Computed values

With r²SCAN, we obtain for a (1 1 2) slab of ordered Hf0.75Zr0.25O2 (P-4m2, no. 115) a surface formation energy of 1.4 J/m².